{"formula": "clean Ir(111)", "case": "ordered monolayer of the thiol C8H18S (R-SH → RS* + ½ H2, R = octyl), coverage 4.49 molecules nm⁻², 2 per surface cell", "xc": "rev-vdW-DF2", "number of gauche defects in the chains [per cell]": 0, "average number of molecule–surface bonds [per molecule]": 2.5, "average S–Ir bond length (molecule–surface) [angstrom]": 2.47}